First-principles data

Al (aluminum) (P4132, #213), (001) facet, 5.2 Å film | mBEEF | workfunction: 4.40 eV [experimental value: Al (fcc, Fm-3m): work function 4.41 eV ((001) face)]
V3Ir(110) slab (Fm-3m, #225), 4.2 Å film | HSE06 hybrid DFT | workfunction: 4.73 eV